Simulation summary

Within rev-vdW-DF2, the band of the Si-O stretch of O bonded to Hf and Si (mixed with the Hf-O stretch of O bonded to Hf and Si; one mode per cell) at the reacting site after the step O-Hf(OMe)3* + H2S → O-Hf(OMe)2(SH)* + MeOH (earlier: Hf(OMe)4 monomer binds at O-H and loses OMe as MeOH) on α-cristobalite SiO2(101) with 4.9 single silanols per nm² (1.6 nm² cell) (remark: the product may have lower forms) is found to have a d_avg of the bonds involved in the stretching mode of 1.612 Å.